Simulation summary

r²SCAN run on lithium niobium oxide LiNb4O6 in #47 finished: NN Li–O separation = 1.99 Å, NN Nb–O separation = 2.01 Å
r²SCAN run on CaY5Al3 intermetallic in #193 finished: NN Y–Al separation = 3.03 Å, shortest Ca–Ca bond length = 3.35 Å, shortest Y–Y bond length = 3.35 Å
r²SCAN run on strontium tin nitride SrSnN in #129 finished: NN Sn–N separation = 2.05 Å, NN Sr–N separation = 2.50 Å
r2SCAN+rVV10 run on lanthanum copper selenide La3CuSe6 in #11 finished: NN Cu–Se separation = 2.38 Å, shortest Se–Se bond length = 2.46 Å, NN La–Se separation = 2.90 Å
r²SCAN run on yttrium gold germanide Y3Au4Ge4 in #71 finished: NN Au–Ge separation = 2.55 Å, NN Y–Au separation = 3.07 Å, NN Y–Ge separation = 3.11 Å
r²SCAN run on Ce3Nd5N8 in R-3m finished: NN Ce–N separation = 2.52 Å, NN Nd–N separation = 2.56 Å
r2SCAN+rVV10 run on Cs3NpSn2Te6 in C2/m finished: NN Np–Te separation = 3.06 Å, NN Sn–Te separation = 3.14 Å, NN Cs–Te separation = 3.78 Å
r²SCAN run on CaLaY4 intermetallic in #12 finished: shortest Y–Y bond length = 3.54 Å, shortest Ca–Ca bond length = 3.70 Å, shortest La–La bond length = 3.70 Å
r²SCAN run on Ba2Ga intermetallic in #62 finished: NN Ba–Ga separation = 3.37 Å
r2SCAN+rVV10 run on C14H8CuN6O2 in #2 finished: NN C–H separation = 1.08 Å, NN C–N separation = 1.16 Å, NN O–N separation = 1.27 Å, NN Cu–N separation = 2.00 Å
r²SCAN run on Hf6Ru5Rh intermetallic in #71 finished: NN Hf–Ru separation = 2.79 Å, NN Hf–Rh separation = 2.81 Å
r2SCAN+rVV10 run on La6Au2NS in P21/c finished: NN La–N separation = 2.55 Å, NN La–S separation = 2.88 Å, NN La–Au separation = 3.09 Å